a-SiO2 (4.1 OH/nm²), reaction O-H* + Hf(OtBu)4 → O-Hf(OtBu)3* + tBuOH (Hf(OtBu)4 = tetrakis(tert-butoxo)hafnium) at a full inhibitor layer of butylphosphonic acid (bound by BuPO3H2 + OH* → PC4H10O3* + H2O; 3.4 per nm²), supercell area of 1.45 nm² by HSE06-D3(BJ)//r2SCAN+rVV10 (remark: not checked against measurements; from a constrained structure, not a true saddle; one patch of a glass that a learned potential made; other bonds change too; the slab has a lower form) => transition-state energy (relative to the separated reactants) 6.41 eV